DFT results

CaCd5 in P6/mmm by PET-OMAD-S (machine-learned potential) (remark: without LO-TO splitting) => highest-frequency Γ mode without LO–TO splitting 185 1/cm
Ag2CuGaF6 in C2/m, No. 12 by DFT (r2SCAN) (remark: without LO-TO splitting) => highest-frequency Γ mode without LO–TO splitting 577 1/cm
Mg2Sc2MoWO8 in C2/m, No. 12 by hybrid DFT (HSE06) (remark: not the ground state; without LO-TO splitting) => highest-frequency Γ mode without LO–TO splitting 659 1/cm
ScRhNiHg in F-43m, No. 216 by PET-OMat-S (machine-learned potential) (remark: without LO-TO splitting) => highest-frequency Γ mode without LO–TO splitting 201 1/cm
Al2SSe2 in C2/m, No. 12 by DFT (r2SCAN) (remark: without LO-TO splitting) => highest-frequency Γ mode without LO–TO splitting 437 1/cm
VTi2SiC4 in P3m1, on the lattice of WTi2SiC4 by PET-OMat-S (machine-learned potential) (remark: without LO-TO splitting) => highest-frequency Γ mode without LO–TO splitting 727 1/cm
Ti4NiPd in Cmmm, No. 65, using the Ti4PdAu cell parameters by hybrid DFT (HSE06) (remark: without LO-TO splitting) => highest-frequency Γ mode without LO–TO splitting 304 1/cm
Cu6SnWSe4S4 in Imm2, +0.8% biaxial strain in the (010) plane by hybrid DFT (HSE06) (remark: without LO-TO splitting) => highest-frequency Γ mode without LO–TO splitting 442 1/cm